Calculated properties

| Compound | Space group | Theory | Real dielectric function ε<sub>1</sub>(633 nm) | Imaginary part of the dielectric function at 633 nm |
|---|---|---|---|---|
| orthorhombic La<sub>2</sub>Ag<sub>3</sub> | Fdd2, no. 43 | DFT (r2SCAN) | -10 | 14 |